Computed values

We ran DFT (r2SCAN) on LSO (lutetium oxyorthosilicate) and found that its peak center of the strongest Raman line is 889 cm-1, its percentage contribution of the strongest mode to the total integrated Raman intensity is 10, its differential Raman cross section per unit volume of the strongest line is 18 ×10⁻⁹ per cm per sr, its summed Raman efficiency ΣS_i (all peaks) is 170 ×10⁻⁹ per cm per sr and its average ion-clamped dielectric constant is 3.36.